First-principles data

optB86b-vdW gives Ca₅Se₄Te in I4/m, no. 87 (remark: doubtful) an electron effective mass of 0.39 m_0.

HSE predicts that a substitutional P impurity at the As site in Co₄AsSb₃ in Pmm2, no. 25 (1 of 4 replaced) has a density of states within about 0.4 eV of the Fermi energy of 0.462 states/eV per atom.